| crystal | case | method | remark | enthalpy at 298 K relative to the separated reactants [kJ/mol] |
|---|---|---|---|---|
| reactant-side complex (gas-phase protolysis, WO(CH₃O)₂Cl₂ + CH₃OH → WO(CH₃O)₃Cl + HCl) | multiplicity = 1 | r2SCAN-D4//ωB97X-D3(BJ) | not checked against measurements | -51.4 |
| the product complex of the gas-phase protolysis Ru(CH3)Cp(CO)2 + N2H4 → Ru(NH2NH)(CH3)(CO)2 + CpH | singlet | PW6B95-D3(BJ)//ωB97X-D3(BJ) | not checked against measurements | 71.2 |
| the reactant complex of the gas-phase abstraction Ru(C6H6)(chd) + Br → Ru(cyclo[CH2CHCHCHCHCH])(C6H6) + HBr | doublet; chd: 1,3-cyclohexadiene | r2SCAN-D4//ωB97X-D3(BJ) | not checked against measurements | -133.5 |
| pre-reactive complex of the abstraction RuCl₂(CO)₃ + SiCl₃ → RuCl(CO)₃ + SiCl₄ in the gas phase | 2S+1 = 2 | r2SCAN-D4//ωB97X-D3(BJ) | not checked against measurements | -122.7 |